Calculated properties

r2SCAN predicts that Zr9C2N4 in P-3c1 has a largest site-resolved magnetic moment of 0.02 μ_B, a magnetization of 0.03 T and a magnitude of the spin polarization at the Fermi level of 12 %.
r2SCAN, with independent particles gives PdPr2Si3 in P6/mmm, no. 191 a k (film, λ = 248 nm) of 2.19 and a n_film(248 nm) of 1.95.
HSE06 gives BrCu2S in I-42d, no. 122 a largest site-resolved magnetic moment of 0.27 μ_B and a magnetization of 0.14 T.
Boltzmann equation in the hybrid HSE06, with Ca's mass set to 139 predicts that CaCrO6Te in Cc, no. 9 (temperature: 300, mass of: Ca, mass: 139.0) (remark: without scattering by spins) has a direction-averaged lattice thermal conductivity κ_lat at 300 K from the HSE06 phonon BTE with one element's atomic mass altered of 4.41 W/m-K, a largest eigenvalue of the κ_l tensor at 300 K (Peierls–Boltzmann equation, HSE06, mass of one species rescaled) of 5.40 W/m-K, a lowest directional κ_L at 300 K from the HSE06 phonon Boltzmann transport equation with one element's mass modified of 2.91 W/m-K, a κ_ph along the most conductive direction divided by κ_ph along the least conductive at 300 K (Peierls–Boltzmann equation, HSE06, one element's mass artificially changed) of 1.85, a directionally averaged lattice thermal conductivity of the isotopically pure crystal at 300 K from the Boltzmann transport equation using HSE06, with an altered atomic mass for one element of 4.47 W/m-K and an a-axis phonon thermal conductivity κ_ph at T = 300 K from HSE06 Boltzmann transport with one element's mass artificially changed of 5.39 W/m-K.
Measurements on RuSSb (P21/c) find a density of 7.76 g/cm³ (arsenopyrite type, 298 K, X-ray density). r2SCAN+rVV10 gives RuSSb in P21/c, no. 14 a theoretical density of 7.70 g/cm3, a formation energy with respect to competing phases of -36 meV atom⁻¹ and an E_coh per atom of 4.74 eV/atom.
G0W0 with spin-orbit coupling predicts that Cl5CsHg2 in P21/m, no. 11 has a computed VBM–CBM gap of 4.70 eV.
r2SCAN predicts that a (110) slab of BeSe2Zn in I-42d, no. 122 has a surface formation energy of 0.48 J/m^2.
r2SCAN predicts that GdSiTa in I4/mmm, no. 139 has a theoretical density of 9.65 g/cm3, a formation energy with respect to competing phases of 43 meV atom⁻¹, an E_coh per atom of 6.15 eV/atom and a total DOS at the Fermi energy of 0.55 per eV per atom.